Q: What does optB88-vdW give for a neutral Si monovacancy (V_Si) (9-fold site) in Sr₅Si₃ (I4/mcm, No. 140) (silicon-rich, 32 atoms/cell) (remark: doubtful: it includes the strain energy of another functional's geometry)?
A: The formation energy is 1.7 eV.

Task: estimate the PET-OMAD-S (machine-learned potential) result for substitutional As on the Se site (As_Se) (site 6 of 7) in ordered PtS₀.₆Se₁.₄ (P3m1, No. 156) (1 of 21 replaced) (remark: doubtful: it includes the strain energy of another functional's geometry).
Answer: substitution energy 0.3 eV